First-principles data

With v2-sregTM, we obtain for a (001)-oriented slab of In<sub>2</sub>PdLa (ca. 11 Å thick) a density of states within about 0.2 eV of the Fermi level of 0.611 states/eV per atom.
Calculations on the (110) surface of Ru3Pt5 (P4/mmm) (5.8 Å film) with DFT-HSE06 yield a density of states within about 0.2 eV of the Fermi level of 0.825 states/eV per atom.
With DFT-HSE06, we obtain for a (10-10)-oriented surface of Cu<sub>2</sub>CaGe (P6<sub>3</sub>/mmc) (d<sub>slab</sub> = 7.1 Å) (remark: doubtful) a density of states within about 0.2 eV of the Fermi level of 0.161 states/eV per atom.
With MS-B86bl, we obtain for the (100) surface of CaCu2Al2 (I4/mmm) (8.3 Å film) (remark: doubtful) a density of states within about 0.2 eV of the Fermi level of 0.491 states/eV per atom.
With DFT-r2SCAN, we obtain for a (10-11)-oriented surface of Fe<sub>3</sub>Ge<sub>2</sub> (R-3m) (d<sub>slab</sub> = 4.2 Å) a density of states within about 0.2 eV of the Fermi level of 0.507 states/eV per atom, a spin polarisation near the Fermi level of -19.69 % and a largest spin moment on one atom of 2.959 μB.
Calculations on In<sub>4</sub>Au<sub>3</sub>Sb<sub>2</sub> (Immm) with DFT-PBEsol (remark: doubtful) yield a density of states within about 0.2 eV of the Fermi level of 0.288 states/eV per atom.
Calculations on a (010) film of VRh5 (about 11 Å thick, with Ir for the outermost Rh) with DFT-PBEsol yield a density of states within about 0.2 eV of the Fermi level of 0.989 states/eV per atom.
Calculations on ZnNiRh<sub>4</sub> (C2/m) with DFT-HSE06 yield a density of states within about 0.2 eV of the Fermi level of 0.823 states/eV per atom.